[HSE06 + SOC] β-AuSe in C2/m, monoclinic, n-type conduction: S (300 K, doping 1e+18 cm⁻³) = -266 μV/K, S (300 K, doping 1e+19 cm⁻³) = -230 μV/K, S (300 K, doping 1e+20 cm⁻³) = -76 μV/K
[r2SCAN] CeMg2Si2-type BaPd2As2: percent a-axis strain at 1% volumetric strain = 0.24, percentage lattice strain Δc/c at 1% volume dilatation = 0.51
[r²SCAN+rVV10] Zn(AsF6)2 in P-1: average frequency weighted by the Zn partial VDOS = 179 cm-1, average frequency weighted by the As partial VDOS = 347 cm-1, average frequency weighted by the F partial VDOS = 360 cm-1
[r²SCAN + SOC] LaCO in C2/m, electrons: maximum PF/τ at 300 K = 14 ×10¹⁰ W/(m K² s), maximum PF/τ at 600 K = 28 ×10¹⁰ W/(m K² s), maximum PF/τ at 900 K = 41 ×10¹⁰ W/(m K² s)
[HSE06] MgAl4O7 in C2/c: optical dielectric constant = 2.63, optical index n = 1.62, birefringence = 0.027, R (below E_g) = 0.056, electronic polarizability α_e = 11.4 Å³ per formula unit [experimental value: MgAl4O7 (spinel, Fd-3m): refractive index 1.724 (at 589 nm, synthetic, alumina-rich)]
[r2SCAN] SrTa2O6 in C2/m, monoclinic: E_hull = 54 meV per atom, cohesive energy = 7.10 eV per atom, theoretical density = 6.85 g/cc, formation enthalpy with spin-orbit coupling = -3.238 eV per atom
[r2SCAN] CuAuSn in I4/mmm: pressure coefficient dω/dp of the highest optical phonon = 3.8 cm-1/GPa, mode Grüneisen parameter of the highest-frequency phonon = 2.28, minimum Grüneisen coefficient of vibrational modes with wavenumbers of at least 50 cm-1 = 1.2, elastic bulk modulus = 103 GPa
[r²SCAN and HSE06] chalcopyrite-type AgFeS2: largest ω_LO among the polar modes = 412 cm-1
[r2SCAN] LiSrSbS3 in P21/c, monoclinic: Sb a-axis RMS displacement at 298 K = 0.117 Å, RMS atomic displacement (Sb, b axis, 298 K) = 0.109 Å, r.m.s. amplitude of thermal vibration of Sb along the c-axis at T = 298 K = 0.110 Å, S a-axis RMS displacement at 298 K = 0.130 Å, RMS atomic displacement (S, b axis, 298 K) = 0.115 Å, r.m.s. amplitude of thermal vibration of S along the c-axis at T = 298 K = 0.124 Å
[HSE06 + SOC] ZrGe2O6 in C2/c, monoclinic, mobile holes (h⁺): S (600 K, doping 1e+18 cm⁻³) = 785 μV/K, S (600 K, doping 1e+19 cm⁻³) = 587 μV/K, S (600 K, doping 1e+20 cm⁻³) = 389 μV/K, S (600 K, doping 1e+21 cm⁻³) = 196 μV/K
[r2SCAN] AlAsO4 in I-4, tetragonal: longitudinal e_max = 0.19 C/m2, longitudinal piezoelectric d constant maximised over direction = 4.9 pC/N, highest piezoelectric d constant for shear deformation = 14.3 pC/N, magnitude of the hydrostatic piezoelectric coefficient d_h = 0.0 pC/N, maximum longitudinal piezoelectric voltage coefficient = 130 mV m/N, square of the maximum thickness-mode electromechanical coupling factor = 1.9 %
[r2SCAN] KNbF6 in P42/mcm: powder SHG coefficient = 0.00 pm/V, d_max for E(2ω) ∥ E(ω) = 0.00 pm/V